Computed values

formula	space group	system	method	near-Fermi-level density of states (DOS, window half-width ≈ 0.2 eV) [states/eV per atom]
C1 N1 Zr4	Cmmm, No. 65	(100)-oriented surface, 7.6 Å slab	optB86b-vdW	0.767